Computed values

Crystal & Symmetry & System & Functional & Remark & Surface energy [J/m²] \\
\hline
(102)-oriented stannite Cu$_{2}$HgSiTe$_{4}$ surface & - & - & r²SCAN+rVV10 & - & 0.48 \\
(103)-oriented Nb$_{4}$FeP surface & I422, #97 & - & r²SCAN & - & 2.59 \\
(112)-oriented ordered AlAs$_{0.5}$P$_{0.5}$ surface & P$\bar{4}$m2, #115 & - & r²SCAN & - & 0.94 \\
Bi2TiO5 & Cmc21 & (110) surface & r²SCAN+rVV10 & - & 0.98 \\
(10$\bar{1}$0)-oriented Th$_{3}$TlC$_{2}$ surface & P6$_{3}$/mmc, #194 & - & r²SCAN & perhaps lowered by a distortion & 1.00 \\
(0001)-oriented NbZn$_{2}$ Laves phase surface & - & - & r²SCAN & - & 2.05 \\
(101)-oriented V$_{8}$Ga surface & I4/mmm, #139 & - & r²SCAN & - & 2.47 \\
(10$\bar{1}$2)-oriented TiWP$_{2}$ surface & P$\bar{3}$m1, #164 & - & r²SCAN & - & 1.75 \\
(001)-oriented tetragonal NaAlH$_{4}$ surface & - & - & r²SCAN & - & 0.20 \\
(321)-oriented Sr$_{3}$Ni$_{4}$Zn$_{4}$ surface & I$\bar{4}$3m, #217 & no spin & r²SCAN & - & 0.98 \\
CdGaAlTe4 & I-4 & (101) surface & r²SCAN & - & 0.35 \\
(0001)-oriented Cr$_{4}$AlGeC$_{2}$ surface & P$\bar{6}$m2, #187 & - & r²SCAN & - & 1.87 \\
(101)-oriented BaP$_{8}$ surface & P$\bar{1}$, #2 & - & r²SCAN & - & 0.52 \\
(110)-oriented pyrochlore Gd$_{2}$Mo$_{2}$O$_{7}$ surface & - & - & r²SCAN & - & 1.38 \\
(111)-oriented half-Heusler ZrCoSb surface & F$\bar{4}$3m, #216 & no spin & r²SCAN & may be polar & 1.92 \\
(201)-oriented SrRhZn$_{3}$ surface & P4/nmm, #129 & - & r²SCAN & - & 0.94 \\
(001)-oriented BaCdS$_{2}$ surface & Pnma, #62 & - & r²SCAN & - & 0.54 \\
P2O3F4 & Pcca & (102) surface & r²SCAN+rVV10 & - & 0.17 \\
(221)-oriented YAl$_{3}$N$_{4}$ surface & P$\bar{4}$3m, #215 & - & r²SCAN & may be polar & 1.87 \\
(111)-oriented Co$_{2}$C surface & Pnnm, #58 & - & r²SCAN & - & 2.11 \\
(010)-oriented Ti$_{3}$AlO surface & Cmcm, #63 & - & r²SCAN & - & 2.04 \\
(110)-oriented Ca$_{7}$Ge$_{3}$N$_{2}$ surface & Cmmm, #65 & - & r²SCAN & - & 0.67 \\
(112)-oriented ordered Mg$_{0.5}$Zn$_{0.5}$Se surface & P$\bar{4}$m2, #115 & - & r²SCAN+rVV10 & - & 0.58 \\
NdAu3In3 & Pmmn & (012) surface & r²SCAN & - & 0.81 \\